formula & system & functional & remark & initial-state contribution to the O 1s binding energy shift from the average over O atoms in the defect-free film [eV] & initial-state O 1s core-level binding energy shift relative to the same atom in the defect-free structure [eV] \\
\hline
a-InGaZnO$_4$ obtained at a quenching rate of 270 K ps⁻¹ & O atom (bonded to 1 In and 2 Zn; to 1 In and 3 Zn without the defect; 2.76 Å from the defect) at an O vacancy (charge +2; the missing O was bonded to 1 In, 1 Ga and 1 Zn; nearest metals Zn at 2.0 Å, In at 2.3 Å, Ga at 2.5 Å, Zn at 3.1 Å and In at 3.3 Å) & DFT-r2SCAN & not checked against measurements; a learned potential made the glass; without the cell's charged background, about 0.2 eV higher per unit of positive charge; with the core hole its sign may differ & 0.28 & 0.24 \\
amorphous In-Ga-Zn-O (In:Ga:Zn = 2:2:1) & O atom (bonded to 3 In and 1 Ga; 2.76 Å from the defect) at interstitial H (charge +1; as a hydroxyl; nearest metals Ga at 2.4 Å, Ga at 2.4 Å, In at 2.9 Å, In at 3.1 Å and Ga at 3.1 Å) & DFT-r2SCAN & not checked against measurements; a learned potential made the glass; without the cell's charged background, about 0.2 eV higher per unit of positive charge; with the core hole its sign may differ & 0.28 & 0.01 \\
amorphous In-Ga-Zn-O (In:Ga:Zn = 1:4:1) & O atom (bonded to 1 In and 2 Ga; 3.94 Å from the defect) at an O vacancy (charge +2; the missing O was bonded to 2 In and 1 Ga; nearest metals Ga at 2.2 Å, In at 2.5 Å, In at 2.6 Å, Ga at 3.1 Å and In at 3.4 Å) & DFT-r2SCAN & not checked against measurements; a learned potential made the glass; without the cell's charged background, about 0.2 eV higher per unit of positive charge; with the core hole its sign may differ & -0.15 & -0.04 \\
amorphous In-Ga-Zn-O (In:Ga:Zn = 1:1:2) & O atom (bonded to 1 Ga and 3 Zn; 3.42 Å from the defect) at interstitial H (charge -1; as a hydroxyl; nearest metals Zn at 2.3 Å, Zn at 2.4 Å, In at 2.5 Å, Zn at 2.8 Å and Zn at 3.1 Å) & DFT-r2SCAN & not checked against measurements; a learned potential made the glass; metals trap two of the electrons, and in HSE06 such forms are almost never as stable as charge +1; without the cell's charged background, about 0.2 eV higher per unit of positive charge; with the core hole its sign may differ & -0.31 & -0.23 \\
amorphous In-Ga-Zn-O (In:Ga:Zn = 1:3:2) & O atom (bonded to 1 In, 1 Ga and 1 Zn; 3.14 Å from the defect) at an O vacancy (charge 0; the missing O was bonded to 1 In, 1 Ga and 1 Zn; nearest metals Ga at 1.4 Å, Zn at 1.6 Å, In at 2.4 Å, Ga at 3.1 Å and In at 3.4 Å) & DFT-r2SCAN & not checked against measurements; a learned potential made the glass; with the core hole its sign may differ & -0.15 & 0.35 \\
amorphous In-Ga-Zn oxide (In:Ga:Zn = 5:1:6) & O atom (bonded to 2 In, 1 Ga and 1 Zn; 2.98 Å from the defect) at an O vacancy (charge +2; the missing O was bonded to 2 In and 2 Zn; nearest metals Zn at 1.9 Å, In at 2.2 Å, In at 2.3 Å, Zn at 2.6 Å and Ga at 3.2 Å) & DFT-r2SCAN & not checked against measurements; a learned potential made the glass; without the cell's charged background, about 0.2 eV higher per unit of positive charge; with the core hole its sign may differ & 0.08 & -0.07 \\
amorphous GaZnO_x (Ga/Zn = 1/5) & O atom (bonded to 4 Zn; 3.39 Å from the defect) at interstitial H (charge +1; as a hydroxyl; nearest metals Zn at 2.4 Å, Zn at 2.6 Å, Zn at 2.6 Å, Zn at 2.6 Å and Zn at 2.7 Å) & DFT-r2SCAN & not checked against measurements; a learned potential made the glass; without the cell's charged background, about 0.2 eV higher per unit of positive charge; with the core hole its sign may differ & 0.05 & 0.18 \\
amorphous In-Ga-Zn-O (In:Ga:Zn = 3:1:2) & O atom (bonded to 3 In; 3.24 Å from the defect) at interstitial H (charge +1; as a hydroxyl; nearest metals In at 2.4 Å, In at 2.6 Å, In at 2.8 Å, In at 2.9 Å and In at 3.4 Å) & DFT-r2SCAN & not checked against measurements; a learned potential made the glass; without the cell's charged background, about 0.2 eV higher per unit of positive charge; with the core hole its sign may differ & -0.22 & 0.02 \\
amorphous In-Ga-Zn-O (In:Ga:Zn = 1:1:4) & O atom (bonded to 1 Ga and 2 Zn; to 1 Ga and 3 Zn without the defect; 1.57 Å from the defect) at interstitial H (charge +1; as a hydroxyl; nearest metals Zn at 2.3 Å, Zn at 2.4 Å, Zn at 2.4 Å, In at 2.5 Å and Zn at 2.6 Å) & DFT-r2SCAN & not checked against measurements; a learned potential made the glass; includes a lasting rearrangement of the glass; without the cell's charged background, about 0.2 eV higher per unit of positive charge; with the core hole its sign may differ & 0.02 & 0.25 \\
amorphous InGaO_x (In/Ga = 1/1) & O atom (bonded to 3 In and 1 Ga; 3.68 Å from the defect) at an O vacancy (charge 0; the missing O was bonded to 3 Ga; nearest metals Ga at 1.5 Å, Ga at 1.7 Å, Ga at 2.5 Å, In at 3.0 Å and Ga at 3.3 Å) & DFT-r2SCAN & not checked against measurements; a learned potential made the glass; with the core hole its sign may differ & 0.56 & -0.08 \\
amorphous InZnO_x (In/Zn = 1/1) & O atom (bonded to 4 In; 3.98 Å from the defect) at an O vacancy (charge +2; the missing O was bonded to 3 In; nearest metals In at 1.9 Å, In at 2.1 Å, In at 2.6 Å, Zn at 2.9 Å and Zn at 3.3 Å) & DFT-r2SCAN & not checked against measurements; a learned potential made the glass; without the cell's charged background, about 0.2 eV higher per unit of positive charge; with the core hole its sign may differ & 0.11 & -0.06 \\
amorphous In-Ga-Zn-O (In:Ga:Zn = 4:1:1) & O atom (bonded to 1 In and 2 Ga; 3.12 Å from the defect) at interstitial H (charge -1; as H on metal; nearest metals In at 1.8 Å, Zn at 2.1 Å, In at 2.6 Å, Zn at 2.8 Å and In at 3.0 Å) & DFT-r2SCAN & not checked against measurements; a learned potential made the glass; usually not the lowest form at this charge; without the cell's charged background, about 0.2 eV higher per unit of positive charge; with the core hole its sign may differ & 0.35 & 0.20 \\